Computed values

Within TPSS, titanium monosulfide (P6₃/mmc, hexagonal) is found to have a formation energy of -1.5 eV atom⁻¹. Experimentally, it has a formation enthalpy of -65 kcal/mol (298 K).
Within MACE-MPA-0+D3(BJ) (machine-learned potential), ordered LaSBr₀.₅I₀.₅ (Pmm2, orthorhombic) (remark: doubtful: it relaxed to a cell whose proportions differ from the given one's by over 8%) is found to have a formation energy of -2.2 eV atom⁻¹.
In₃Al₃As₄Sb₂ (Cm, monoclinic) was studied in PBEsol, where its formation energy equals -0.2 eV atom⁻¹.
V₃Te (Pm-3n, cubic) was studied in r2SCAN, where its formation energy equals -0.2 eV atom⁻¹.
Sn₇S₂SeTe₄ (R3m, rhombohedral) was studied in SCAN (remark: doubtful: it includes the strain energy of another functional's geometry), where its formation energy equals -0.3 eV atom⁻¹.
NbW3 (Fm-3m) was studied in vdW-DF2, where its formation energy equals -0.1 eV atom⁻¹.
Within HSE06, MgGeBi₂ (I-42d, tetragonal) is found to have a formation energy of 0.0 eV atom⁻¹.
YGa₃N₄ (R3m, rhombohedral) was studied in PBEsol, where its formation energy equals -0.7 eV atom⁻¹.
Ba3In2O5Se (P4/mmm) was studied in PBEsol, where its formation energy equals -2.1 eV atom⁻¹.
InGaTe (P3m1, trigonal) was studied in PBEsol, where its formation energy equals -0.1 eV atom⁻¹.
bismuth telluride (R3m, rhombohedral) was studied in optB88-vdW, where its formation energy equals -0.2 eV atom⁻¹. In experiments on Bi2Te3 (R-3m), the formation enthalpy is -77.4 kJ/mol (298 K).
Ti₃Mo₃IrCu (R3, rhombohedral) was studied in HSE06, where its formation energy equals -0.3 eV atom⁻¹.